crystal  case  method  shortest interfacial O-Mo bond, adsorbate O to substrate Mo [Å]
MeOH adsorbed on Mo(110), with half a layer of O in threefold hollows (2×1)  undissociated, 0.89 molecules/nm²  RPBE  2.51